Calculated properties

Crystal, Symmetry, System, Method, Remark, Result
trigonal BaLa2Se3, P-3m1, "S_Se (next to 3 Ba and 3 La), substituted fraction x = 1/12", DFT (PBEsol), -, density of states within about 0.4 eV of the Fermi level 0.465 states/eV per atom
hexagonal Nb4NiInC2, P-6m2, "O_i⁰, supercell of 32 atoms", DFT (PBEsol), -, density of states within about 0.4 eV of the Fermi level 0.516 states/eV per atom
PdNi7, Fm-3m, "Cd substituting for Pd, 1 in 4", r2SCAN meta-GGA, -, density of states within about 0.4 eV of the Fermi level 1.182 states/eV per atom; largest spin moment on one atom 0.836 μB
rhombohedral Y3Zr3TaN8, R-3m, "Y_Zr⁰, supercell of 30 atoms", optB88-vdW, -, density of states within about 0.4 eV of the Fermi level 0.139 states/eV per atom
cubic Mo3Ru, Pm-3n, -, MGGAC, -, density of states within about 0.4 eV of the Fermi level 1.061 states/eV per atom
tetragonal Ti5Se4, I4/m, -, MVS, -, density of states within about 0.4 eV of the Fermi level 0.755 states/eV per atom
trigonal Mg3Y3Ir2Zn, P31m, "La_Y, substituted fraction x = 1/9", BEEF-vdW, -, density of states within about 0.4 eV of the Fermi level 0.654 states/eV per atom
tetragonal Sc3PtNi2, P4/mmm, -, r2SCAN+rVV10, -, density of states within about 0.4 eV of the Fermi level 0.611 states/eV per atom
C15 TiCo2, Fd-3m, "Al_Co, substituted fraction x = 1/16", HSE06 hybrid DFT, -, density of states within about 0.4 eV of the Fermi level 0.841 states/eV per atom
monoclinic Hf7TiC6N2, Cm, "B_N (site 2 of 2), substituted fraction x = 1/4", HSE06 hybrid DFT, -, density of states within about 0.4 eV of the Fermi level 0.114 states/eV per atom
Mo3Pt2Cu3, P-4m2, -, optB86b-vdW, -, density of states within about 0.4 eV of the Fermi level 0.667 states/eV per atom
tetragonal Ru2Al3, I4/mmm, "Ge_Ru, substituted fraction x = 1/10", DFT-LDA, -, density of states within about 0.4 eV of the Fermi level 0.319 states/eV per atom
tetragonal Co4Fe3Ni, P-4m2, -, HSE12s, -, density of states within about 0.4 eV of the Fermi level 0.414 states/eV per atom; spin polarisation near the Fermi level -51.35 %; largest spin moment on one atom 3.315 μB
TaMn2Ga, P4/mmm, "Zn substituting for Ga, 1 in 8", r2SCAN meta-GGA, -, density of states within about 0.4 eV of the Fermi level 0.616 states/eV per atom; spin polarisation near the Fermi level -10.87 %; net spin moment of the cell 25.44 μB; largest spin moment on one atom 2.189 μB
monoclinic LaY5PSb5, Cm, -, TM, -, density of states within about 0.4 eV of the Fermi level 0.173 states/eV per atom
rhombohedral NiTeS2, R-3m, -, r2SCAN meta-GGA, -, density of states within about 0.4 eV of the Fermi level 0.700 states/eV per atom
orthorhombic distrontium cuprate (Sr2CuO3), Immm, "Ba_Sr, substituted fraction x = 1/10", HSE06 hybrid DFT, -, density of states within about 0.4 eV of the Fermi level 0.095 states/eV per atom
trigonal Ba3Ru2NiO9, P-3m1, -, optB88-vdW, not the ground state, density of states within about 0.4 eV of the Fermi level 0.478 states/eV per atom; spin polarisation near the Fermi level 4.21 %; largest spin moment on one atom 1.585 μB
orthorhombic La2RhPt3Si4, C222, -, HSE06 hybrid DFT, -, density of states within about 0.4 eV of the Fermi level 0.390 states/eV per atom
Ti3GaC, Cmcm, -, DFT (PBEsol), -, density of states within about 0.4 eV of the Fermi level 0.677 states/eV per atom
tetragonal Pd4Bi3, I4/mmm, -, DFT (PBEsol), -, density of states within about 0.4 eV of the Fermi level 0.360 states/eV per atom
cubic V6MnIn, Pm-3, "In_Mn⁰, supercell of 32 atoms", HSE06 hybrid DFT, -, density of states within about 0.4 eV of the Fermi level 0.750 states/eV per atom
cubic ScTaCr4, F-43m, "Hf_Sc, substituted fraction x = 1/4", WC, -, density of states within about 0.4 eV of the Fermi level 0.662 states/eV per atom
trigonal ZrNbMoN3, P-3m1, "In_Mo, substituted fraction x = 1/8", DFT (PBEsol), -, density of states within about 0.4 eV of the Fermi level 0.399 states/eV per atom